Crystal & Symmetry & Theory & Remark & E$_{mix}$ (ref. LiLuRhSb and NaLuRhSb, both F$\bar{4}$3m) [meV/atom] \\
\hline
Rh$_3$Lu$_3$LiNa$_2$Sb$_3$ & Imm2 & hybrid DFT (HSE06) & doubtful: it includes the strain energy of another functional's geometry & 5.080 \\